Simulation summary

## Cd3Zn3S2Te4 (P3m1, #156), +3.38% [1-100]/[0001] shear strain
CAM-B3LYP results
computed smallest direct gap: 3.381 eV
energy relative to the unstrained cell: 1.925 meV/atom
shear stress: 0.629 GPa

## WRu3Cu2 (P4/mmm, #123)
PBEsol results
density of states within about 0.2 eV of the Fermi level: 1.334 states/eV per atom
shear modulus (Hill average): 86.44 GPa
Young's modulus (Hill average): 232.9 GPa
elastic constant C11: 375.6 GPa
elastic constant C12: 192.8 GPa
elastic constant C13: 233.8 GPa

## SnCSi6 (P-42m, #111)
rSCAN results
volume: 18.7 Å³/atom

## Ga6ScAlO12 (R-3)
r2SCAN results
computed band gap: 3.65 eV

## SrAg2Al2 (I4/mmm, #139)
HSE06 results
density of states within about 0.2 eV of the Fermi level: 0.370 states/eV per atom

## HfTe (P-6m2, #187)
PBEsol results
density of states within about 0.2 eV of the Fermi level: 0.117 states/eV per atom

## ScHfCu4 (P4/mmm)
AM05 results
computed band gap: 0.00 eV

## Al2S2Te (I4_1md, #109)
PBE0 results
computed band gap: 4.24 eV

## Ti2MoNi (P4/mmm)
HSE06 results
volume: 14.6 Å³/atom

## KSc2NbO6 (C2/m, #12)
PBEsol results
volume: 12.4 Å³/atom

## VPt5 (Cmmm, #65), with the lattice vectors of TiPt5
LDA results
density of states within about 0.2 eV of the Fermi level: 1.219 states/eV per atom
spin polarisation near the Fermi level: 15.30 %
largest spin moment on one atom: 0.451 μB

## MnS2 (R-3m, #166), (0001) biaxial strain, ε = +3.6%
r2SCAN+rVV10 results
largest spin moment on one atom: 3.251 μB
energy relative to the unstrained cell: 23.00 meV/atom
mean in-plane stress, positive in tension: 4.761 GPa
experiment: unstrained MnS2 (Pa-3): ordered moment 5 μB (for Mn, 4.2 K)

## AgLiAl2Se4 (I-4)
PBE0+SOC results
bulk modulus: 47 GPa

## HfNiTi2Si4 (Pm, #6)
PBEsol results
remark: without LO-TO splitting
highest zone-center phonon: 464 cm-1

## InAl3P2SbAs (Cm)
LDA results
hole mass (harmonic mean over directions): 0.399 m_e

## ordered In0.5Al0.5Sb (R3m, #160)
optPBE-vdW results
lowest optical phonon at the zone centre (negative if imaginary): 28.70 cm⁻¹

## RbLiS (P-6m2, #187)
PBEsol results
formation energy: -1.17 eV/atom

## Nb2Ni3Co (R-3m), at 7.5 GPa
PBEsol results
volume: 12.1 Å³/atom

## CdZn4SeTe4 (R3m)
HSE06 results
computed smallest direct gap: 1.264 eV

## B3GaN4 (P3m1, #156)
WC results
remark: doubtful: it includes the strain energy of another functional's geometry
formation energy: -0.73 eV/atom

## Ca2CrMoO8 (I-4m2)
HSE06+BSE results
binding energy of the lowest direct exciton: 2.763 eV

## IrRh3 (Cmmm, #65)
vdW-DF3-opt2 results
volume: 13.9 Å³/atom

## HfPb2GeO8 (Cmm2)
PBEsol results
lowest optical phonon at the zone centre (negative if imaginary): 63.93 cm⁻¹

## AlPSe3 (C2/m, #12)
r2SCAN+D3(BJ) results
volume: 25.6 Å³/atom

## AlSn3Cu2 (Fmm2, #42), uniaxial strain ∥ [010]: -3.6%
BEEF-vdW results
volume: 20.1 Å³/atom

## CoB2 (P6_3/mmc, #194), with the lattice vectors of RuB2
HSE06 results
remark: without LO-TO splitting
highest zone-center phonon: 584 cm-1

## Pb2MgSnTe4 (R3m), -2% biaxial strain in the (11-20) plane
PBEsol results
energy relative to the unstrained cell: 6.741 meV/atom
mean in-plane stress, positive in tension: -1.797 GPa

## VPt (P4/mmm), +2% biaxial strain in the (001) plane, other dimensions held
LDA results
density of states within about 0.2 eV of the Fermi level: 0.830 states/eV per atom
mean Fermi velocity: 3.911 10⁵ m/s

## Lu2Sn2O7 (C2/m)
HISS results
computed band gap: 5.49 eV

## LaTaC2 (R-3m)
PET-OMat-S (machine-learned potential) results
formation energy: -0.24 eV/atom

## NbMo2Se2Te4 (P3m1, #156)
vdW-DF3-opt1 results
density of states within about 0.2 eV of the Fermi level: 0.505 states/eV per atom

## NaCl-type GaTe, uniaxial strain ∥ [111]: -1%
HISS+SOC results
density of states within about 0.2 eV of the Fermi level: 0.377 states/eV per atom
mean Fermi velocity: 11.83 10⁵ m/s
energy relative to the unstrained cell: -0.344 meV/atom
uniaxial stress, positive in tension: 0.138 GPa